{"compound": "YScInN3", "space_group": "I4mm", "system": "C substituting for N (next to 4 In, 1 Sc and 1 Y), 1 in 15", "method": "rev-vdW-DF2", "net μ_spin per cell [μB]": 0.991, "maximum atom-resolved spin moment [μB]": 0.273}
{"compound": "PtCu2", "space_group": "I4/mmm", "system": "(100) surface, 6.9 Å film", "method": "DFT (LDA)", "remark": "doubtful: it includes the strain energy of another functional's geometry", "surface energy γ [J/m^2]": 2.30}
{"compound": "cubic molybdenum nickel silicide (MoNiSi)", "space_group": "F-43m", "method": "rSCAN", "density of states within about 0.4 eV of the Fermi energy [states/eV per atom]": 0.591, "spin polarization near EF [%]": 45.59, "maximum atom-resolved spin moment [μB]": 1.439}
{"compound": "strontium sulfide (SrS)", "system": "thin film exposing the (001) face, about 12 Å thick, with Ba for the outermost Sr", "method": "PBE0@PBE", "computed smallest direct gap [eV]": 3.919}
{"compound": "orthorhombic ordered TiSn0.5Ge0.5O4(010) surface", "space_group": "Immm", "system": "9.8 Å film", "method": "SevenNet-l3i5+D3(BJ) (machine-learned potential)", "surface energy γ [J/m^2]": 1.28}
{"compound": "rhombohedral tantalum niobium carbide (Ta3NbC3)", "space_group": "R3m", "method": "PET-OMat-S (machine-learned potential)", "bulk modulus K [GPa]": 261}
{"compound": "trigonal C3Ge3Si2", "space_group": "P3m1", "system": "neutral vacancy on the Ge sublattice (site 2 of 3), 32-atom cell, from the pure elements", "method": "DFT-PBEsol", "remark": "doubtful: it includes the strain energy of another functional's geometry", "energy of formation [eV]": -1.43}
{"compound": "B1 CeS(110) surface", "system": "16.1 Å film", "method": "DFT-r2SCAN", "E_vac − EF [eV]": 2.36, "expt.": "CeS (phase not stated): work function = 3.95 eV (1700 K, thermionic emission)"}